Simulation summary

When a neutral Sc antisite on the Ti site in trigonal Ba$_3$ScTi$_2$O$_9$ in P$\bar{3}$m1, #164 (30-atom cell) is calculated with r²SCAN, the density of states within about 0.4 eV of the Fermi level is 0.507 states/eV per atom, the spin polarisation near the Fermi level is -55.64 % and the largest spin moment on one atom is 0.171 μB.
We ran r²SCAN+rVV10 on cubic Ti$_6$PtAu in Pm$\bar{3}$, #200 and found that its density of states within about 0.4 eV of the Fermi level is 1.092 states/eV per atom.
We ran GGA-PBEsol on Hf4GaSi in I422 and found that its density of states within about 0.4 eV of the Fermi level is 0.763 states/eV per atom, its shear modulus (Hill average) is 83.58 GPa, its Young's modulus (Hill average) is 208.3 GPa, its elastic constant C11 is 220.1 GPa, its elastic constant C12 is 87.40 GPa and its elastic constant C13 is 92.91 GPa.
We ran OFR2 on tetragonal Ta$_4$NiAl in P4/mcc, #124 and found that its density of states within about 0.4 eV of the Fermi level is 0.750 states/eV per atom.
When a Sb substitutional on Al (next to 3 C) in rhombohedral Al$_8$C$_3$N$_4$ in R$\bar{3}$m, #166 (1 in 24) is calculated with r²SCAN, the density of states within about 0.4 eV of the Fermi level is 0.103 states/eV per atom.
We ran OFR2 on the neutral Nb vacancy in NbMn$_2$ Laves phase (36-atom cell) and found that its density of states within about 0.4 eV of the Fermi level is 1.323 states/eV per atom.
When triclinic ordered PtSe$_{1.5}$Te$_{0.5}$ in P1, #1 is calculated with r²SCAN+D3(BJ), the density of states within about 0.4 eV of the Fermi level is 0.279 states/eV per atom.
When rhombohedral Ge$_2$Si$_5$C$_5$Sn$_2$ in R3m, #160 is calculated with r²SCAN, the density of states within about 0.4 eV of the Fermi level is 0.122 states/eV per atom.
When a Si substitutional on C (site 2 of 2) in rhombohedral TiMoC$_2$ in R3m, #160 (12.5% Si) is calculated with WC, the density of states within about 0.4 eV of the Fermi level is 0.191 states/eV per atom.
When neutral B at an interstitial site in rhombohedral Zr$_4$NbCN$_4$ in R$\bar{3}$m, #166 (30-atom cell) is calculated with TM, the density of states within about 0.4 eV of the Fermi level is 0.317 states/eV per atom.
When monoclinic PtPdIn in C2/m, #12 is calculated with BLYP, the density of states within about 0.4 eV of the Fermi level is 0.359 states/eV per atom.
We ran r²SCAN+SOC on a Nb substitutional on Zr (8-fold site) in Mn5Si3-type Zr$_5$Si$_3$ (1 in 20) and found that its density of states within about 0.4 eV of the Fermi level is 0.484 states/eV per atom.
When Li substituting for Ag in SrAu2Ag2 in I4/mmm (1 in 10) is calculated with HSE, the density of states within about 0.4 eV of the Fermi level is 0.291 states/eV per atom.
We ran r²SCAN on a Ga substitutional on Zn (next to 4 Hf, 4 Y and 3 Zn) in rhombohedral Y$_2$Hf$_3$Zn$_2$ in R3m, #160 (1 in 8) and found that its density of states within about 0.4 eV of the Fermi level is 0.656 states/eV per atom.
When a neutral N vacancy in Zr5BN4 in I4/m (30-atom cell) is calculated with GGA-PBEsol, the density of states within about 0.4 eV of the Fermi level is 0.288 states/eV per atom.
When cubic Pd$_3$TlH in Pm$\bar{3}$m, #221 is calculated with r²SCAN, the density of states within about 0.4 eV of the Fermi level is 0.120 states/eV per atom.